Simulation summary

DD-r2SCAN predicts that a Ti_Zr-V_Zr pair in m-zirconium dioxide (in its lowest form at each charge) (remark: not checked against measurements) has a minimum principal component of the elastic dipole tensor, charge state -4, Fermi level at the valence band maximum (positive for expansion) of -1.3 eV, a median eigenvalue of P_ij for q = -4 and E_F = E_v (positive = lattice expansion) of 4.6 eV and a maximum principal elastic dipole, charge -4, E_F − E_VBM = 0 (positive for expansion) of 20.7 eV.
DD-r2SCAN gives a V_Hf-V_O pair in ordered Hf0.5Zr0.5O2 [Pc, monoclinic] (an ordered alloy, in its lowest form at each charge) (remark: the supercell may bias an open shell's anisotropy; not checked against measurements) a minimum principal component of the elastic dipole tensor, charge state -3, Fermi level at the valence band maximum (positive for expansion) of 2.3 eV, a median eigenvalue of P_ij for q = -3 and E_F = E_v (positive = lattice expansion) of 13.6 eV and a maximum principal elastic dipole, charge -3, E_F − E_VBM = 0 (positive for expansion) of 15.5 eV.
r²SCAN gives a W_In-Zn_Ga pair in IGZO (InGaZnO4) [P2/m, monoclinic] (with its cations ordered, in its lowest form at each charge) (remark: the supercell may bias an open shell's anisotropy; not checked against measurements) a minimum principal component of the elastic dipole tensor, charge state +1, Fermi level at the valence band maximum (positive for expansion) of -0.9 eV, a median eigenvalue of P_ij for q = +1 and E_F = E_v (positive = lattice expansion) of 2.5 eV and a maximum principal elastic dipole, charge +1, E_F − E_VBM = 0 (positive for expansion) of 6.8 eV.
r²SCAN gives the complex formed by a substitutional vanadium impurity and a single vacancy in copper (Cu) (in the lowest form on its migration path) (remark: the same calculation in PBEsol missed its lab check) a lowest principal elastic dipole moment (positive sign: defect expands the lattice) of -0.3 eV, a middle principal value of the elastic dipole tensor P_ij (positive = expands the crystal) of -0.3 eV and a largest eigenvalue of the defect force-dipole tensor (positive when the defect expands the lattice) of 0.2 eV.
DD-r2SCAN gives a B_Al-Si_Al pair in aluminum nitride (AlN) (in its lowest form at each charge) (remark: not checked against measurements) a minimum principal component of the elastic dipole tensor, charge state -1, Fermi level at the valence band maximum (positive for expansion) of -13.6 eV, a median eigenvalue of P_ij for q = -1 and E_F = E_v (positive = lattice expansion) of -10.5 eV and a maximum principal elastic dipole, charge -1, E_F − E_VBM = 0 (positive for expansion) of 5.8 eV.
DD-r2SCAN gives Mo_i in monoclinic hafnia (in its lowest form at each charge) (remark: the spin is unsure; not checked against measurements) a minimum principal component of the elastic dipole tensor for q = 0 (positive = expansive) of 12.6 eV, a second-largest principal component of the elastic dipole tensor for charge state 0 (positive if the defect expands the lattice) of 17.8 eV and a largest eigenvalue of the defect force-dipole tensor at charge 0 (positive when the defect expands the lattice) of 27.4 eV.
HSE06 gives V_O in rutile germania (in its lowest form at each charge) (remark: not checked against measurements) a minimum principal component of the elastic dipole tensor, charge state +2, Fermi level at the valence band maximum (positive for expansion) of -4.6 eV, a median eigenvalue of P_ij for q = +2 and E_F = E_v (positive = lattice expansion) of 7.5 eV and a maximum principal elastic dipole, charge +2, E_F − E_VBM = 0 (positive for expansion) of 14.8 eV.
HSE06 gives a N_O-H_i pair in alpha-aluminum oxide [R-3c, rhombohedral] (in its lowest form at each charge) (remark: not checked against measurements) a minimum principal component of the elastic dipole tensor for q = 0 (positive = expansive) of 2.7 eV, a second-largest principal component of the elastic dipole tensor for charge state 0 (positive if the defect expands the lattice) of 5.3 eV and a largest eigenvalue of the defect force-dipole tensor at charge 0 (positive when the defect expands the lattice) of 8.8 eV.
HSE06 predicts that interstitial N in beta-Ga2O3 [C2/m] (in its lowest form at each charge) (remark: the supercell may bias an open shell's anisotropy; not checked against measurements) has a minimum principal component of the elastic dipole tensor, charge state +1, Fermi level at the valence band maximum (positive for expansion) of 8.8 eV, a median eigenvalue of P_ij for q = +1 and E_F = E_v (positive = lattice expansion) of 10.6 eV and a maximum principal elastic dipole, charge +1, E_F − E_VBM = 0 (positive for expansion) of 20.9 eV.
r²SCAN gives Cl_i in rutile stannic oxide [P42/mnm, tetragonal] (in the lowest form on its migration path) (remark: a rival form or path lies close; not checked against measurements) a minimum principal component of the elastic dipole tensor, charge state +1, Fermi level at the valence band maximum (positive for expansion) of 9.9 eV, a median eigenvalue of P_ij for q = +1 and E_F = E_v (positive = lattice expansion) of 25.1 eV and a maximum principal elastic dipole, charge +1, E_F − E_VBM = 0 (positive for expansion) of 33.3 eV.
PBEsol gives a B_C-V_C pair in cubic diamond (carbon) (in the lowest form on its migration path) (remark: the same calculation in r2SCAN missed its lab check) a minimum principal component of the elastic dipole tensor, charge state -1, Fermi level at the valence band maximum (positive for expansion) of -9.4 eV, a median eigenvalue of P_ij for q = -1 and E_F = E_v (positive = lattice expansion) of 8.6 eV and a maximum principal elastic dipole, charge -1, E_F − E_VBM = 0 (positive for expansion) of 8.6 eV.
DD-r2SCAN gives P on Si's site next to interstitial H in HfSiO4 [I41/amd] (in its lowest form at each charge) (remark: not checked against measurements) a minimum principal component of the elastic dipole tensor for q = 0 (positive = expansive) of -4.2 eV, a second-largest principal component of the elastic dipole tensor for charge state 0 (positive if the defect expands the lattice) of 0.6 eV and a largest eigenvalue of the defect force-dipole tensor at charge 0 (positive when the defect expands the lattice) of 3.9 eV.
PBEsol predicts that H_i in gallium(III) nitride (GaN) (in the lowest form on its migration path) (remark: a rival form or path lies close; not checked against measurements) has a minimum principal component of the elastic dipole tensor, charge state +1, Fermi level at the valence band maximum (positive for expansion) of 8.2 eV, a median eigenvalue of P_ij for q = +1 and E_F = E_v (positive = lattice expansion) of 8.2 eV and a maximum principal elastic dipole, charge +1, E_F − E_VBM = 0 (positive for expansion) of 9.2 eV.
HSE06 gives interstitial Ga in hexagonal La2O3 [P-3m1] (in the lowest form on its migration path) (remark: a rival form or path lies close; not checked against measurements) a minimum principal component of the elastic dipole tensor, charge state +1, Fermi level at the valence band maximum (positive for expansion) of 9.1 eV, a median eigenvalue of P_ij for q = +1 and E_F = E_v (positive = lattice expansion) of 9.5 eV and a maximum principal elastic dipole, charge +1, E_F − E_VBM = 0 (positive for expansion) of 18.0 eV.
RPBE gives an Al_Ru-V_Ru pair in ruthenium metal (Ru) (in the lowest form on its migration path) (remark: a rival form or path lies close; the same calculation in PBEsol missed its lab check) a lowest principal elastic dipole moment (positive sign: defect expands the lattice) of -7.1 eV, a middle principal value of the elastic dipole tensor P_ij (positive = expands the crystal) of -6.9 eV and a largest eigenvalue of the defect force-dipole tensor (positive when the defect expands the lattice) of -2.9 eV.
DD-r2SCAN gives C on Si's site next to interstitial O in beta-Si3N4 [P63/m] (in its lowest form at each charge) (remark: not checked against measurements) a minimum principal component of the elastic dipole tensor, charge state -2, Fermi level at the valence band maximum (positive for expansion) of -3.5 eV, a median eigenvalue of P_ij for q = -2 and E_F = E_v (positive = lattice expansion) of 7.8 eV and a maximum principal elastic dipole, charge -2, E_F − E_VBM = 0 (positive for expansion) of 11.1 eV.
DD-r2SCAN predicts that O_C in 4H-silicon carbide [P63mc, hexagonal] (in its lowest form at each charge) (remark: not checked against measurements) has a minimum principal component of the elastic dipole tensor, charge state +2, Fermi level at the valence band maximum (positive for expansion) of -8.5 eV, a median eigenvalue of P_ij for q = +2 and E_F = E_v (positive = lattice expansion) of 0.8 eV and a maximum principal elastic dipole, charge +2, E_F − E_VBM = 0 (positive for expansion) of 0.8 eV.
r²SCAN gives an As_N-V_N pair in boron nitride (BN) [F-43m, cubic] (in the lowest form on its migration path) (remark: not checked against measurements) a minimum principal component of the elastic dipole tensor, charge state +1, Fermi level at the valence band maximum (positive for expansion) of 12.6 eV, a median eigenvalue of P_ij for q = +1 and E_F = E_v (positive = lattice expansion) of 35.9 eV and a maximum principal elastic dipole, charge +1, E_F − E_VBM = 0 (positive for expansion) of 38.5 eV.
PBEsol predicts that B_i in gallium(III) phosphide (GaP) (in the lowest form on its migration path) (remark: not checked against measurements) has a minimum principal component of the elastic dipole tensor, charge state +1, Fermi level at the valence band maximum (positive for expansion) of 1.0 eV, a median eigenvalue of P_ij for q = +1 and E_F = E_v (positive = lattice expansion) of 7.6 eV and a maximum principal elastic dipole, charge +1, E_F − E_VBM = 0 (positive for expansion) of 16.5 eV.
RPBE predicts that Hf_Ti in hexagonal close-packed titanium (remark: the same calculation in PBEsol missed its lab check) has a lowest principal elastic dipole moment (positive sign: defect expands the lattice) of 3.5 eV, a middle principal value of the elastic dipole tensor P_ij (positive = expands the crystal) of 3.7 eV and a largest eigenvalue of the defect force-dipole tensor (positive when the defect expands the lattice) of 3.7 eV.
DD-r2SCAN gives a C_Si-N_i pair in silicon (Si) (in its lowest form at each charge) a minimum principal component of the elastic dipole tensor for q = 0 (positive = expansive) of -23.9 eV, a second-largest principal component of the elastic dipole tensor for charge state 0 (positive if the defect expands the lattice) of -12.2 eV and a largest eigenvalue of the defect force-dipole tensor at charge 0 (positive when the defect expands the lattice) of -1.4 eV.
PBEsol gives Sb_Cu in khatyrkite (copper dialuminide) (remark: not checked against measurements) a lowest principal elastic dipole moment (positive sign: defect expands the lattice) of 11.5 eV, a middle principal value of the elastic dipole tensor P_ij (positive = expands the crystal) of 11.5 eV and a largest eigenvalue of the defect force-dipole tensor (positive when the defect expands the lattice) of 19.4 eV.
DD-r2SCAN predicts that a B_Mg-V_O pair in magnesia (MgO) (in its lowest form at each charge) (remark: the supercell may bias an open shell's anisotropy; not checked against measurements) has a minimum principal component of the elastic dipole tensor, charge state +2, Fermi level at the valence band maximum (positive for expansion) of 2.6 eV, a median eigenvalue of P_ij for q = +2 and E_F = E_v (positive = lattice expansion) of 4.8 eV and a maximum principal elastic dipole, charge +2, E_F − E_VBM = 0 (positive for expansion) of 10.5 eV.
PBEsol predicts that a Ge_Ga-V_Ga pair in gallium(III) arsenide (GaAs) (in the lowest form on its migration path) (remark: the same calculation in r2SCAN missed its lab check) has a minimum principal component of the elastic dipole tensor, charge state -2, Fermi level at the valence band maximum (positive for expansion) of -8.8 eV, a median eigenvalue of P_ij for q = -2 and E_F = E_v (positive = lattice expansion) of -8.5 eV and a maximum principal elastic dipole, charge -2, E_F − E_VBM = 0 (positive for expansion) of -8.0 eV.